Calculated properties

r2SCAN+rVV10//PBE0-D3(BJ) gives the gas-phase reaction SiI3N(C(CH3)(NCH(CH3)2))(CH(CH3)2) → CH3CH(CH3)NC(CH3)NC(CH3)CH3 + SiHI3 (remark: not checked against measurements) a ΔH_rxn at 298 K of 166.8 kJ mol⁻¹.
r2SCAN gives diffusion of interstitial aluminum in beta-Ga2O3 in C2/m, monoclinic (path: the lowest for long-range travel along one line, charge +3) (remark: not checked against measurements) an activation barrier for hopping of 0.75 eV.
LAK ΔSCF on r2SCAN geometries gives an O atom (neighbours Zn at 2.04 Å (which has 4 O), Zn at 2.08 Å (4 O), In at 2.19 Å (4 O), In at 2.20 Å (6 O); 2.49 Å from the defect) at an O vacancy (charge +2; the missing O was bonded to 4 In; nearest metals In at 2.4 Å, In at 2.4 Å, In at 2.5 Å, In at 2.7 Å and Zn at 3.0 Å) in a-In-Zn-O (cation ratio In:Zn = 1:2) (remark: not checked against measurements; a learned potential made the glass; the structure isn't a minimum in HSE06; without the cell's charged background, about 0.2 eV higher per unit of positive charge) an O 1s core-level binding energy shift relative to the O average in the defect-free film of 0.26 eV.
r2SCAN+rVV10//rev-vdW-DF2 gives cyclo[C(CH2CH3)CH2CH2CH2CH2CH2]_ads → cyclo[C(CH2CH3)CH2CH2CH2CH2CH]_ads + H_ads at the molybdenum (321) surface (remark: not checked against measurements) an energy of reaction with all species adsorbed separately of -0.80 eV.
rev-vdW-DF2 predicts that CH2NH2* → CH2* + NH2* on hex. MoSi2(10-11) (Si-term.) (remark: not checked against measurements; the surface itself rearranges) has an energy of reaction with all species adsorbed separately of -1.13 eV.
PBEsol predicts that the Ba2HfO4 member of the Ruddlesden-Popper homologous series ((001) epilayer, biaxial strain -2%, SG I4/mmm, ideal R-P axes, a ≤ b) (remark: the same calculation in PBEsol on the r2SCAN+rVV10 structure missed its lab check) has an optical dielectric constant ε_opt (E ∥ a) of 4.45, a bb component of the electronic dielectric tensor of 4.45 and a clamped-ion dielectric constant in the c direction of 4.52.
rev-vdW-DF2 on r2SCAN+rVV10 geometries predicts that Pt single atom on freestanding graphene with a V_6 hole (one C6 ring removed) edged by 6 substitutional O atoms (remark: the same calculation in r2SCAN+rVV10 missed its lab check) has an E_b at the lowest-energy site, relative to the free atom (positive = bound) of 2.65 eV, a transition-state energy for penetration relative to the free atom of -0.57 eV, an energy of the most strongly bound site measured from the adatom state on the pristine sheet of -0.80 eV and a relative energy of the pass-through transition state (zero: adatom on pristine sheet) of 1.28 eV.
harmonic transition-state theory on RPBE//rev-vdW-DF2 predicts that the reaction SiF* → F* + Si* on Si-terminated TaSi2(10-12) (remark: the surface itself rearranges; the barrier may be too low, as DFT didn't follow the whole path; a much lower path may exist) has a log10 k_fwd (s⁻¹) at 200 °C of -1.2, a log10 k_fwd (s⁻¹) at 300 °C of 1.3, a log10 k_fwd (s⁻¹) at 400 °C of 3.1 and a log10 of the site-normalized backward rate constant in s⁻¹ at unit coverages, 300 °C of 2.4.
r2SCAN gives ordered Al-for-Ga substitution (1 per 8 Ga sites) in GaAs in F-43m, cubic (Ga7AlAs8 (F-43m), uncharged cell, stretched in the [111] direction with all other strains free to relax) a lateral strain ε_lat parallel to [1-10] at 15% axial extension of -1.4 % and a lateral strain ε_lat parallel to [1-10] at 17.5% axial extension of -1.4 %.
dielectric-dependent range-separated hybrid r2SCAN gives Se adsorbed on free-standing monolayer 1T-HfSe2 (remark: one charge is never the lowest in HSE06 (negative U); such values missed their lab check) a (+1/0) thermodynamic transition level above the valence band edge of -0.01 eV, a (+1/0) thermodynamic transition level below the conduction band edge of 2.07 eV, a (+1/0) transition level referenced to vacuum of -6.51 eV, a (0/-1) thermodynamic transition level above the valence band edge of 2.07 eV, a (0/-1) thermodynamic transition level below the conduction band edge of -0.01 eV and a (0/-1) transition level referenced to vacuum of -4.42 eV.
rev-vdW-DF2 gives Rh(C2H5)(PF3)2 adsorbed on Rh(111) (remark: some starts fell apart, so it may be short-lived) an adsorbate net charge from Bader charge analysis of 0.06 e, a Δφ on adsorption at 1.57 nm² per adsorbate of -0.15 eV and a highest harmonic wavenumber of the adsorbate of 3006 cm-1.
r2SCAN predicts that chlorine trapped by the nitrogen vacancy in ZrN in Fm-3m, cubic (Cl coordinated by 6 Zr and 12 N) has a d_min(Cl-Zr) of 2.52 Å, a d_min(Cl-N) of 3.25 Å and a distance from Cl to the nearest ideal N lattice site (vacant) of 0.00 Å.
DD-RSH-CAM predicts that Ga on C's site in 4H-SiC in P63mc (on the 2b site with 4 Si neighbours at a mean 1.88 Å) has a nearest-neighbour Ga–Si distance, charge state +3 of 2.27 Å, a magnitude of the Ga displacement from its lattice site for defect charge +3 of 0.08 Å, a nearest-neighbour Ga–Si distance, charge state +2 of 2.26 Å, a magnitude of the Ga displacement from its lattice site for defect charge +2 of 0.01 Å, a nearest-neighbour Ga–Si distance, charge state +1 of 2.18 Å and a magnitude of the Ga displacement from its lattice site for defect charge +1 of 0.07 Å.
r2SCAN gives a free-standing 0.63 nm thick (110) film of RhAl in Pm-3m (3 atomic layers, with 8 N atoms/nm² adsorbed in an ordered layer on the top face, 300 K, current along [001]) (remark: not checked against measurements; magnetic here, unlike the bulk, perhaps spuriously; functionals differ widely on its moments; the adsorbed layer is unstable against desorbing as molecules) a ballistic conductance normalised to width of 6.32 G₀/nm, an area-normalized ballistic conductance of 0.775 ×10¹⁵ S/m², a specific ballistic conductance (G/A) divided by its bulk value of 1.65, a fraction of bulk conductivity at the same constant scattering time of 1.15, a majority-spin ballistic conductance fraction G_maj/(G_maj + G_min) of 50 % and a G_bal/G_bal,clean along the same crystal direction of 0.934.
transition-state theory on optB88-vdW//r2SCAN+rVV10 predicts that tricarbonyl(trimethylenemethane)ruthenium adsorbed on a full inhibitor layer of trimethoxy(propyl)silane (bound by Si(nPr)(OMe)3 → SiC6H15O3* + ½ H2; 1.9 per nm²) on bare ruthenium(0001) (10 Pa gas pressure, 1.57 nm² cell) (remark: not checked against measurements; with estimated vibrations) has a log10 θ_eq of the intact molecule at 250 °C, neglecting reactions of -8.2.
ωB97M-V/SMD//B3LYP-D4 with no outer waters predicts that the aqueous conversion of [MnF2(H2O)4] (octahedral, sextet) to [MnF2(H2O)2] (tetrahedral, sextet) (H₂O(l) used to balance the equation) (remark: not checked against measurements) has a standard Gibbs energy change (ΔG°, 25 °C) of 4.8 kJ mol⁻¹.
HSE06 gives an oxygen monovacancy adjacent to a fluorine-for-oxygen substitution (VO–FO) in rutile SnO2 in P42/mnm, tetragonal (in the most stable geometry along its diffusion pathway) (remark: the pair may not be bound; a rival form or path lies close; not checked against measurements) a charge-state +3 relaxation volume, Fermi level pinned to the valence band edge of 2.5 Å3 and a relaxation volume at charge +3, Fermi level at the bottom of the conduction band of 29.0 Å3.
LAK + Boltzmann transport with a constant mean free path gives SrHg2 in Imma (r2SCAN structure, axes a < b < c) (remark: the same calculation in r2SCAN missed its lab check) a 295 K Hall concentration (unsigned, from the mean Hall coefficient) of 2.43 ×10²² cm⁻³ and a Hall mobility per nanometre of carrier mean free path (T = 295 K) of 1.38 cm²/Vs.
r2SCAN+rVV10 gives a surface Si atom (bonded to 3 Co and 2 Si, and to Al of the adsorbate; level with the adsorbate-free surface's top heavy atom; one of 3 alike) beside reacted AlMe3 (split into CH3Al (on Co and Si) and 2 × CH3 (on Si)) on CoSi2(111) (bare, Si-Co-Si termination) (surface concentration Γ = 0.91 nm⁻²) (remark: other products may be lower) a minimum bond distance r_min(Si–Co) of 2.19 Å, a longest Si–Co bond length of 2.27 Å, a shortest Si–Si bond length of 2.53 Å, a maximum bond distance r_max(Si–Si) of 2.55 Å and a Si–Al bond length to the adsorbate of 2.55 Å.
r2SCAN+rVV10 gives the reaction O-H* + Mo(PhEt)2 → O-Mo(PhEt)(PhEt·H)* (Mo(PhEt)2 = bis(ethylbenzene)molybdenum) on a-TiO2 slab with 4.1 surface OH per nm² (lateral cell area: 1.46 nm²) (remark: not checked against measurements; a structure isn't fully relaxed; one patch of a glass that a learned potential made) an energy of the adsorbed products relative to the separated reactants of -1.37 eV.
PBEsol ΔSCF on r2SCAN+rVV10 geometries predicts that a surface Ru atom (bonded to 6 Al and 4 Ru, and to C and Al of the adsorbate; 0.2 Å above the adsorbate-free surface's top heavy atom) beside intact adsorbed AlEt3 on bare RuAl (110) substrate (surface concentration Γ = 1.00 nm⁻²) (remark: its lab check passed, but had no case like this) has a XPS chemical shift of Ru 3d5/2 from the substrate component of 0.23 eV.
TASK predicts that Heusler Ni2HfAl in Fm-3m, cubic (remark: not checked against measurements) has a ρ₀λ product (constant mean free path approximation) of 9.42 ×10⁻¹⁶ Ω m².
optB86b-vdW on r2SCAN geometries predicts that vacancy-assisted hafnium migration in TiSi2 in Fddd, orthorhombic (on the Ti sublattice, in a pair with one Ti vacancy, cell setting with a < b < c) (remark: the same calculation in r2SCAN missed its lab check; an upper bound) has an extrinsic diffusion activation energy (fixed vacancy concentration) of 3.77 eV.
LDA on r2SCAN+rVV10 geometries gives Zn_Al substitutional defect at the 180° DW on (11-20) in wz-AlN (armchair IDB, q = -1, 1 defect per 107 Å² of wall, rigid planar wall motion) (remark: not checked against measurements) a barrier to domain-wall motion in the defect-free reference, same wall area of 1.946 eV.